Ba6Ni25S27 in #221 / r2SCAN / 400–700 nm absorption cross section per volume of a sphere in water in the small-particle limit: 29 μm²/μm³ / 700–1350 nm absorption cross section per volume of a sphere in water in the small-particle limit: 11 μm²/μm³